Calculated properties

## BaLa2O4 (space group Pnma), Ba migration by the vacancy mechanism, charge: 2, path: the easiest
r2SCAN on a learned potential's paths results
activation energy for migration: 0.72 eV

## 4H-SiC, interstitial germanium (Ge(i)) diffusion, neutral
CCSD(T) embedded in RPA+ results
remark: this method missed its lab check
migration energy barrier E_m within the (0 0 1) plane: 1.79 eV

## Ag3PS4 (space group P-43n), silver vacancy (V(Ag)) diffusion, ion charge: 1, path: the easiest
HSE06 on a learned potential's paths results
activation energy for migration: 0.14 eV

## anatase TiO2, chlorine–vacancy pair moving on the oxygen sublattice, +3 charge state
RPA+ on HSE06's orbitals results
remark: The r2SCAN search in 96 sites also met a path whose top is at only about 1.5 eV; this method missed its lab check
migration energy E_m for 3D transport: 1.79 eV

## ZrSiO4, H migration by the interstitial mechanism, zircon-type, charge -1
r2SCAN results
remark: this method missed its lab check
migration energy E_m for 3D transport: 0.38 eV

## α-quartz GeO2 (space group P3121), interstitial copper (Cu(i)) diffusion, +1 charge state
r2SCAN results
E_m along [0 0 1]: 0.23 eV
upper bound on the 3D migration barrier: 0.80 eV

## La3CuSiSe7 (space group P63), Cu migration by the vacancy mechanism, charge: 1, path: the easiest
r2SCAN+rVV10 on a learned potential's paths results
activation energy for migration: 0.57 eV

## Pt (space group Fm-3m), Si migration by the vacancy mechanism, fcc, on Pt's site, paired with a vacancy of Pt
r2SCAN results
remark: The final single points moved r2SCAN's barrier by -0.10 eV, so it depends on the k-points, or on which electronic state a run finds
migration barrier for 3D percolation: 0.33 eV
diffusion activation energy Q: 0.69 eV
vacancy formation energy: 0.58 eV
binding energy of the solute-vacancy pair (positive when bound): 0.22 eV